PET-MAD-S 1.6 (machine-learned potential) run on hexagonal MgTiB4 (space group P6/mmm) finished: lowest ω_opt(Γ) (< 0 if imaginary) = 259.5 cm^-1
DFT-PBEsol run on orthorhombic ZrNiSi2(100) surface (space group Pmn21), 7.7 Å film finished: average distance from each atom to its closest neighbor = 2.408 Å, z_max − z_min of the slab's atomic positions = 6.026 Å, minimum distance between any two atoms = 2.279 Å
LAK run on trigonal SrAl2Si2 (space group P-3m1) finished: N(E) within ~0.4 eV of E_F = 0.066 states/eV per atom
MACE-MPA-0 (machine-learned potential) run on rhombohedral PdCoOSe(11-20) surface (space group R3m), 4.8 Å film finished: surface energy per unit area = 0.47 J m-2